Computed values

selenium trioxide in R-3c, rhombohedral
functional: DFT-r2SCAN
electron effective mass m*: 0.45 m0

BaCo<sub>3</sub>NiO<sub>8</sub> in R-3m, rhombohedral, Ir substituting for Ni, site fraction 1/4
functional: DFT-PBEsol
remark: doubtful: the cell isn't fully relaxed
total spin moment per cell: 3.094 μ_B
largest atomic spin magnetic moment: 0.276 μ_B